When LaSn2 [Cmmm] is calculated with r2SCAN, the maximum ρλ over the transport axes is 29.3 ×10⁻¹⁶ Ω m².